Calculated properties

1. silicon carbide (SiC) (No. 186), primary C recoil, 4H stacking, struck atom on one of the non-equivalent sites with 4 Si first neighbours, 0 K cell of 192 atoms, knocked approx. 3° off the direction opposite a bonded neighbour, 68° from a first-neighbour direction, polar angle 112° from c, Si atom 3.2 Å ahead along the recoil line and 1.6 Å off it, individual trajectory with 22.6 eV initial kinetic energy: r2SCAN molecular dynamics recoil atom kinetic energy after 270.06 fs 0.08 eV
2. IGZO (InGaZnO4), primary O recoil, layered, Ga/Zn-ordered structure, axes b < a < c, bonded to 3 In and 1 Zn, 182-atom cell at 0 K, kicked about 3° off [001], 60° from pointing at a bonded neighbour, on a line that passes 1.7 Å from the Zn atom 4.1 Å ahead, one trajectory after a recoil of 14.3 eV: r2SCAN molecular dynamics (remark: may be off, as a trajectory didn't conserve energy well) recoil atom kinetic energy after 27.4 fs 2.43 eV, recoil atom kinetic energy after 42.39 fs 0.34 eV, recoil atom kinetic energy after 63.83 fs 0.01 eV, recoil atom kinetic energy after 92.93 fs 0.02 eV, recoil atom kinetic energy after 141.68 fs 0.06 eV, recoil atom kinetic energy after 209.18 fs 0.02 eV